Calculated properties

compound, space group, method, result
Au4Th3, R-3, r2SCAN, distance between the nearest thorium and gold atoms 3.01 Å
AgGa4Pd, Fddd, r2SCAN, distance between the nearest palladium and gallium atoms 2.59 Å; distance between the nearest silver and gallium atoms 2.64 Å
Co2CrGa, P4/mmm, r2SCAN, average Co Bader charge -0.46 e; average Cr Bader charge 0.70 e; average Ga Bader charge 0.22 e
CrFe4Pt, F-43m, r2SCAN, absorption cross section per unit volume of a small sphere in water from 400 to 700 nm 12 μm²/μm³; absorption cross section per unit volume of a small sphere in water from 700 to 1350 nm 3.7 μm²/μm³
SiY2Zn16, R3m, r2SCAN, mean Bader atomic volume of yttrium 16.3 Å3; mean Bader atomic volume of zinc 15.2 Å3; mean Bader atomic volume of silicon 19.4 Å3
SrCd3(CO3)4, R32, r2SCAN, hole eff. mass (ab plane) 2.5 m_e; m_h* (∥ c) 6.0 m_e
Ni2O6Sr3, I4/mmm, r2SCAN+U, largest on-site spin moment (sphere-integrated) 1.14 μB
C10H9FN2O4, P-1, r2SCAN+rVV10, mean Bader atomic volume of carbon 8.3 Å3; mean Bader atomic volume of hydrogen 5.6 Å3; mean Bader atomic volume of oxygen 15.3 Å3; mean Bader atomic volume of nitrogen 8.7 Å3; mean Bader atomic volume of fluorine 15.1 Å3
Br6NaNpRb, P-31c, r2SCAN+rVV10, hole eff. mass (ab plane) 46 m_e; m_h* (∥ c) 7.6 m_e
Cu3Ge4IrSr2, P-4m2, r2SCAN, heat of formation -0.42 eV/atom
In2Y, Cmmm, r2SCAN, stiffness matrix element C44 47.1 GPa; stiffness matrix element C55 46.0 GPa; stiffness matrix element C66 42.6 GPa
LiNpRbSe3, P2_1/m, r2SCAN+rVV10 shifted to the HSE06 gap, n(589 nm) at 31° from the a axis 2.26; refractive index at 589 nm for light polarized at 13° to b 2.55; refractive index at 589 nm at 50° to the c axis 2.68